Simulation summary

formula	case	theory	remark	energy to dissolve bixbyite Y₂O₃ in the host and precipitate monoclinic HfO₂ [eV per Y]
vacuum-separated Hf₀.₅Zr₀.₅O₂ (101) slab containing 6 cation planes and constructed from the tetragonal structure (space group P42/nmc)	indexed on a 3.6 × 3.6 × 5.2 Å cell, Hf and Zr in alternate planes, with 2 H2O taken up on each face, doped with 2 Y for Hf and 1 O vacancy per 45 Å² cell, dopants in the outermost cation layer at the face with the higher vacuum level before doping	one-shot HSE06 on r2SCAN+rVV10 orbitals and geometries	not checked against measurements	-0.626